DFT results

We ran PBEsol on GaB$_{2}$P$_{3}$ (No. 44) and found that its theoretical band gap E$_{g}$ is 0.4 eV. We ran PBEsol on PbGe8Si3 (P3m1) and found that its C44 is 33.74 GPa, its Poisson's ratio ν$_{H}$ in the Hill approximation is 0.249, its polycrystalline longitudinal sound velocity is 4.784 km s⁻¹, its transverse sound velocity v$_{t}$ of the polycrystalline aggregate is 2.767 km s⁻¹ and its elastic Debye temperature θ$_{D}$ is 320.2 K. We ran r²SCAN on CuAl$_{3}$P$_{2}$Se$_{2}$ (No. 115) (using the CuGa$_{3}$P$_{2}$Se$_{2}$ cell parameters) and found that its average distance from each atom to its closest neighbor is 2.382 Å and its mean Al-site bond distance (CN = 4) is 2.386 Å. When Ga4P3As (R-3m) is calculated with LDA, the atomic volume is 17 Å^3/atom. We ran LDA+SOC on Sr$_{2}$PtH$_{4}$ (No. 139) and found that its Voigt–Reuss–Hill shear modulus is 29.20 GPa, its Young's modulus (Voigt–Reuss–Hill average) is 74.09 GPa, its C11 is 96.63 GPa, its C12 is 32.57 GPa and its C13 is 31.56 GPa. When Sr$_{4}$BrCl$_{7}$ (No. 6) is calculated with r²SCAN, the highest Γ-point phonon frequency of the simulation cell is 211.9 cm⁻¹ and the formation energy referenced to the Pnma phases of SrBr$_{2}$ and SrCl$_{2}$ is 5.333 meV/atom. We ran PBEsol on Cu$_{2}$GeSiAs$_{4}$ (No. 121) and found that its mean density of states in a window of roughly ±0.2 eV centred on E$_{F}$ is 0.313 states/eV per atom, its Voigt–Reuss–Hill shear modulus is 29.06 GPa, its Young's modulus (Voigt–Reuss–Hill average) is 77.80 GPa, its C11 is 98.90 GPa, its C12 is 63.28 GPa and its C13 is 69.50 GPa. When Ni$_{3}$CuPt$_{2}$ (No. 12) is calculated with PBEsol, the formation energy referenced to the R$\bar{3}$m phases of NiPt and NiCu is 11.57 meV/atom, the Poisson's ratio ν$_{H}$ in the Hill approximation is 0.335, the polycrystalline longitudinal sound velocity is 4.952 km s⁻¹, the transverse sound velocity v$_{t}$ of the polycrystalline aggregate is 2.464 km s⁻¹ and the elastic Debye temperature θ$_{D}$ is 356.4 K. We ran MACE-MPA-0 (machine-learned potential) on C15 NbCr$_{2}$ (biaxial ε$_{∥}$ = +0.5%, (001) plane) (remark: without LO-TO splitting) and found that its highest optical phonon frequency at Γ is 300 cm⁻¹. When RbCuSe (No. 194) is calculated with HSE12, the atomic volume is 26 Å^3/atom. We ran PBEsol+SOC on Co$_{4}$CuAgAl$_{2}$ (No. 65) (biaxial ε$_{∥}$ = +3%, (001) plane) and found that its magnetic moment is 0.6 μ_B/atom. We ran SevenNet-l3i5 (machine-learned potential) on Li2SrO2 (P-3m1) and found that its minimum optical phonon frequency ω$_{min}$ at the Γ point (imaginary modes negative) is 188.0 cm⁻¹. When BeMg$_{3}$S$_{4}$ (No. 121) is calculated with B3LYP+SOC, the theoretical direct band gap is 5.075 eV. We ran PET-MAD-S 1.6 (machine-learned potential) on calcium gallate (CaGa$_{2}$O$_{4}$) (No. 227) and found that its incompressibility is 160 GPa. When CdMg$_{3}$Te$_{4}$ (No. 25) is calculated with PBEsol, the incompressibility is 37 GPa. When HfCoNiSi3 (R3m) (at 2 GPa) is calculated with PBEsol, the minimum optical phonon frequency ω$_{min}$ at the Γ point (imaginary modes negative) is 114.2 cm⁻¹.